Crystal & Symmetry & System & Functional & Result \\
\hline
C38-type manganese aluminum germanide & - & As$_{Ge}$ center, on 1 of 8 sublattice sites & PBEsol & electronic DOS in a window of about ±0.4 eV centered on the Fermi energy 0.605 states/eV per atom; spin polarization near E$_F$ -43.22 %; largest on-site spin moment 1.642 Bohr magnetons \\
VNi$_5$ & Cmmm, no. 65 & (1 0 0) slab, 7.0 Å thin film & r2SCAN+rVV10 & workfunction 4.9 eV \\
Ba$_3$YHf$_2$O$_9$ & P$\bar{3}$m1, no. 164 & V$_{Hf}^{0}$ center, 30-atom supercell & r2SCAN & electronic DOS in a window of about ±0.4 eV centered on the Fermi energy 0.992 states/eV per atom \\
MgTiTa & P4/nmm, no. 129 & (1 1 0) slab, 6.9 Å thin film & PBEsol & E$_{surf}$ 1.8 J m⁻² \\